Formula & Space group & Case & Functional & Remark & Result \\
\hline
HfO$_{2}$ on In$_{2}$O$_{3}$ (both amorphous) & - & O atom (bonded to 1 H at 0.98 Å and 2 In at 2.05 to 2.15 Å; bonded to the added H; 2.9 Å into the amorphous In2O3 from the interface) at an O vacancy with added 2 H (charge +4; 0.3 Å into the amorphous In2O3 from the interface) in a stack & r2SCAN ΔSCF on HSE06 geometries & atoms' shifts narrowly missed their lab check; one small model of the interface; includes a wider rearrangement of the stack; atoms move off their sites; the passivant doesn't stay bonded at the defect & O 1s core-electron binding energy shift (ΔCEBE), zeroed at the interior average of the amorphous In$_{2}$O$_{3}$ film without the defect 1.97 eV \\
gas-phase reaction Se(NMe2)2 → SeH(NMe2) + MeN=CH2 & - & - & ωB97M-V//PBE0-D3(BJ) & not checked against measurements & 298 K reaction enthalpy 52.8 kJ mol⁻¹; Gibbs free energy of reaction at 298 K and 1 bar 0.0 kJ mol⁻¹; Gibbs free energy of reaction at 500 K and 1 bar -38 kJ mol⁻¹; Gibbs free energy of reaction at 700 K and 1 bar -74 kJ mol⁻¹ \\
amorphous In-Ga-Zn oxide (In:Ga:Zn = 1:3:2) & - & Ga atom (bonded to 4 O; 3.64 Å from the defect) at an O vacancy (charge 0; the missing O was bonded to 2 In, 1 Ga and 1 Zn; nearest metals In at 1.8 Å, In at 1.9 Å, Ga at 2.2 Å, Zn at 2.5 Å and Ga at 3.6 Å) & r2SCAN & such values missed their lab check; a learned potential made the glass & NQCC C_Q for Ga-71 13.3 MHz; asymmetry parameter η of the electric field gradient tensor 0.81 \\
β-Si3N4(0001) with 6.0 OH and 6.0 NH per nm² & - & reaction O-H* + MoO2Cl2 → O-MoO2Cl* + HCl at a full inhibitor layer of bis(dimethylamino)dimethylsilane (bound by SiMe2(NMe2)2 + H* → SiC4H12N* + C2H7N; 2.0 per nm²), 1.50 nm² cell & r2SCAN+rVV10 & an unconfirmed saddle; the slab has a lower form & q$_{B}$(reacting O, TS) from Bader charge analysis -1.41 e; q$_{B}$(reacting H, TS) from Bader charge analysis 0.51 e; q$_{B}$(reacting Mo, TS) from Bader charge analysis 2.57 e; q$_{B}$(reacting Cl, TS) from Bader charge analysis -0.59 e \\
Si dangling bond (backed by two Si and one O) with added OH near the interface of La-doped HfO2/SiO2 on Si(001) & - & 0.4 Å into the silicon from its lower (001) interface with SiO$_{2}$ (interface 4) & r2SCAN & one site in one model; the site was built around H, so may be tight; a lower structure may be missing; not checked against measurements & binding energy (positive if bound) relative to a free OH radical, charge 0 before and after 5.23 eV; binding energy (positive if bound) relative to a free OH radical (Fermi level at the VBM of Si) 5.23 eV; binding energy (positive if bound) relative to a free OH radical (Fermi level at mid-gap of Si) 5.23 eV; binding energy (positive if bound) relative to a free OH radical (Fermi level at the CBM of Si) 5.23 eV \\
Pca2₁ HfO$_{2}$ with 6.25% Ca on cation sites, compensated by vacancies on 3.12% of O sites & - & (111) film, -2% biaxial strain, one Hf$_{30}$Ca$_{2}$O$_{62}$ SQS & LDA & not checked against measurements & mean static dielectric constant at fixed strain 20.2; out-of-plane static relative permittivity of the film, strain-clamped 21.8; average high-frequency dielectric constant ε$_{∞}$ 5.04; ε$_{11}$^S (static, a = long axis) 18.0; clamped static relative permittivity along b 20.7; ε$_{cc}$(0) at fixed strain, c being the polar axis 21.9 \\
amorphous InGaZnO4 & - & O atom (neighbours Ga at 2.07 Å (which has 5 O), In at 2.09 Å (5 O), In at 2.13 Å (6 O), Zn at 2.27 Å (5 O)), defect-free, quenched sample 7, rearranged to a lower form, 1 eV broadening, energy scale calibrated to ZnO's measured peak & r2SCAN with half a core hole & such values missed their lab check; a learned potential made the glass & X-ray absorption onset E$_{onset}$ at the O K edge (0.25 Mb criterion) 531.08 eV; O K-edge XAS centroid (528–548 eV) 538.48 eV; O K-edge NEXAFS peak position (1st of 2) 534.6 eV; energy of the 2nd of 2 peaks in the O K-edge XANES 540.6 eV \\
amorphous SiO2 with 4.1 OH per nm², carrying the product of O-H* + RuCp2 → O-Ru(C5H5)* + CpH & - & reaction Ru(C5H5)* + H2 → RuH* + CpH, 1.45 nm² cell & r2SCAN+rVV10 & one patch of a glass that a learned potential made; the precursor's own reaction is doubtful; the slab has a lower form & length of the new Ru-H bond in the product 1.55 Å \\
amorphous Ta2O5 with 4.7 OH per nm² & - & reaction Ru(EtCp)(NC4H4) → RuC11H13N(H)* (in which the surface's O-H bond parts, with what it took from the surface in brackets; Ru(EtCp)(NC4H4) = (ethylcyclopentadienyl)(pyrrolyl)ruthenium), 1.27 nm² cell, gas at 10 Pa & transition-state theory on ωB97M-V//r2SCAN+rVV10 & r2SCAN+rVV10 missed its lab check on sticking probabilities; no saddle was found; one patch of a glass that a learned potential made; the path is probably at a poor site; the product can fall back, so it assumes a further step that takes 1 s; the slab has a lower form & log10(r$_{net}$ / s⁻¹) per site at 150 °C, competing reactions neglected -4.4; log10(r$_{net}$ / s⁻¹) per site at 250 °C, competing reactions neglected -3.7; log10(r$_{net}$ / s⁻¹) per site at 350 °C, competing reactions neglected -3.2; log10(r$_{net}$ / s⁻¹) per site at 450 °C, competing reactions neglected -3.8 \\
WOCl$_{4}$ + H$_{2}$O$_{2}$ → WO(OOH)Cl$_{3}$ + HCl (gas-phase protonolysis) & - & - & transition-state theory with Eckart tunneling on ωB97M-V//ωB97X-D3(BJ) & this method missed its lab check on rates & decadic logarithm of the reaction rate constant in cm³ per molecule per second at 100 °C in the high-pressure limit -17.4; decadic logarithm of the reaction rate constant in cm³ per molecule per second at 200 °C in the high-pressure limit -16.7; decadic logarithm of the reaction rate constant in cm³ per molecule per second at 300 °C in the high-pressure limit -16.3; decadic logarithm of the reaction rate constant in cm³ per molecule per second at 400 °C in the high-pressure limit -15.9 \\
O_ads on free-standing monolayer puckered SnSe & - & - & r2SCAN+rVV10 with spin–orbit coupling & the same atoms are lower as another defect; one charge is never the lowest in HSE06 (negative U); such values missed their lab check & E(0/1-) - E$_{VBM}$ 1.04 eV; E$_{CBM}$ - E(0/1-) 0.26 eV; charge-state transition energy E(0/-1) on the absolute vacuum scale -3.60 eV \\
monoclinic HfO2 & P21/c & interstitial H next to interstitial H, net spin 1 μB at charge -1 and 0 μB at charge -2, in a metastable form at charge -1 & HSE06 & one charge is never the lowest (negative U); it has rearranged away from the named sites; the pair isn't bound at some charges & mass-weighted lattice relaxation ΔQ between the -1 and -2 charge states 3.64 amu^½ Å; maximum atomic displacement between charge states -1 and -2 0.52 Å \\